A surface Mo atom (bonded to 10 Mo, and to Cl of the adsorbate; level with the adsorbate-free surface's top heavy atom; one of 3 alike) beside reacted HCl (split into Cl (on Mo) and H (on Mo)) on pristine molybdenum (110) substrate (θ = 0.89 nm⁻²) was studied in PBEsol ΔSCF on r2SCAN+rVV10 geometries (remark: other products may be lower), where its Mo 3d5/2 core-electron binding energy (CEBE) from E_F on a scale anchored to one measured line equals 227.73 eV and its Mo 3d5/2 core-level shift with respect to the substrate line equals -0.16 eV.